Simulation summary

crystal & space group & theory & result \\
\hline
BaCeI$_{4}$ & C2/c & r2SCAN+U & E$_{form}$ -1.87 eV/atom \\
AgB$_{2}$O$_{6}$Sr$_{2}$ & C2/m & r2SCAN and HSE06 & optical dielectric constant 4.08; ionic dielectric constant 6.11; refr. index 2.02; n$_{max}$ − n$_{min}$ 0.630; reflectance in the transparent region below the gap 0.114; electronic polarizability 16.8 Å³ per formula unit \\